| compound | system | method | remark | F_restoring on CuF at t = 155.03 fs [eV/Å] |
|---|---|---|---|---|
| clean Cu(111) surface after addition of 4.6 F/nm² | recoil ejection of CuF from the surface, kick along the outward normal to the group CuF as a whole with ligands that it shared with its neighbours, which has 9 Cu-Cu and 2 F-Cu bonds to the surface and whose Cu lies 1.45 Å below the highest atom, 0.66 nm² cell at 0 K, one trajectory after a recoil of 5.387 eV | r2SCAN molecular dynamics | may be off, as the trajectory didn't conserve energy well | 0.31 |